First-principles data

PET-OMAD-S (machine-learned potential) gives Sr2Hg4CdAl [R-3m] a bulk modulus of 43 GPa.

GGA-PBEsol predicts that ordered Hf0.5Zr0.5GeO4 [Cm, no. 8] has a bulk modulus of 181 GPa.

DFT-LDA gives ordered Cd0.5Mg0.5 [P-6m2, no. 187] (constrained to the CdZn lattice) a bulk modulus of 108 GPa.

GGA-PBEsol gives CdAl2O4 (cadmium aluminum oxide) [Imma, no. 74] a bulk modulus of 190 GPa.